| Formula | Space group | Functional | Net moment [μB/atom] |
|---|---|---|---|
| Sr2ZnCoO2Se2 | P3m1, no. 156 | r2SCAN meta-GGA | 0.0 |
| Mn4Co11Ge5 | R-3m | r2SCAN meta-GGA | 1.3 |
| MgMnIrO6 | P-31c | r2SCAN+U | 0.0 |
| CrGeON | P4/mmm, no. 123 | r2SCAN meta-GGA | 0.0 |
| Eu5O4(SeO3)2I3 | C2/m | r2SCAN meta-GGA | 1.5 |
| ScHf2Co9 | R-3m | r2SCAN meta-GGA | 1.0 |
| YbSc2Bi | Cmcm, no. 63 | r2SCAN+rVV10 | 0.0 |
| CsPuSnF6 | P1, no. 1 | r2SCAN meta-GGA | 0.6 |